Calculated properties

Al3In [I4/mmm], +2% biaxial strain in the (001) plane / DFT-PBEsol (remark: doubtful: the k-mesh, or the interpolation on it, may be too coarse) / c-axis lattice parameter 8.113 Å / density 4.303 g/cm3 / average nearest-neighbor distance 2.961 Å / shortest Al–neighbor distance in the first coordination shell 2.961 Å / maximum first-shell bond length around aluminum 3.051 Å / strain along the (001) plane normal -2.587 %
Ta2CN [P4/nmm, no. 129], +1% biaxial strain in the (100) plane / DFT-PBE / c-axis lattice parameter 9.032 Å / density 14.41 g/cm3 / average nearest-neighbor distance 2.211 Å / shortest C–neighbor distance in the first coordination shell 2.198 Å / maximum first-shell bond length around carbon 2.225 Å / strain along the (100) plane normal -0.747 %